Simulation summary

1. Cu3Ta7O19 (space group P63/m): PBEsol B_0 207 GPa
2. cubic Mg₇Fe₂O₉ (space group Fm3̄m, #225): r2SCAN+U B_0 170 GPa
3. cubic Pb₇BiTe₈ (space group Fm3̄m, #225): r2SCAN B_0 43 GPa
4. orthorhombic WB₂O₆ (space group P2₁2₁2, #18): r2SCAN+U+rVV10 B_0 44 GPa
5. rhombohedral Hf₃NbCo₈ (space group R3m, #160): r2SCAN B_0 190 GPa
6. cubic TlIn₃P₄ (space group P4̄3m, #215): r2SCAN B_0 65 GPa
7. orthorhombic GaAl₄P₅ (space group Cmc2₁, #36): r2SCAN B_0 90 GPa
8. trigonal vanadium dioxyfluoride (space group P3₁21, #152): r2SCAN+U B_0 48 GPa
9. monoclinic Os₂As₂TeSe (space group P2₁, #4): r2SCAN+rVV10 B_0 154 GPa
10. CsCl-type TiTc: PBEsol B_0 222 GPa
11. monoclinic Ni₂AlSi (space group P2₁, #4): r2SCAN B_0 191 GPa
12. rhombohedral Sr₃Th₂Sn₂As₆ (space group R3̄m, #166): r2SCAN+rVV10 B_0 57 GPa
13. Mg3Ti4Co4Cu3Sb7 (space group R3): r2SCAN B_0 112 GPa
14. β-sodium gallate: r2SCAN B_0 82 GPa
15. trigonal Sc₂Ge₃Br₁₂ (space group P3̄1m, #162): r2SCAN+rVV10 B_0 17 GPa
16. orthorhombic disilicon dinitride oxide (space group Imm2, #44): r2SCAN B_0 125 GPa
17. trigonal Ti₂W (space group P3̄m1, #164): r2SCAN B_0 165 GPa
18. tetragonal calcium metatantalate (space group P4₂/mnm, #136): r2SCAN B_0 189 GPa
19. rhombohedral BiTi(PO₄)₃ (space group R3̄, #148): r2SCAN+U+rVV10 B_0 61 GPa
20. ZrNi8Zn5Ga2Al2 (space group Amm2): r2SCAN B_0 149 GPa
21. Mo6N7 (space group Fm-3m): r2SCAN B_0 344 GPa
22. orthorhombic calcium ferrate(IV) (space group Pnma, #62): r2SCAN+U B_0 171 GPa
23. Y2O2Te (space group P-3m1): r2SCAN B_0 104 GPa
24. YHf2ZrN4 (space group P21/m): r2SCAN B_0 240 GPa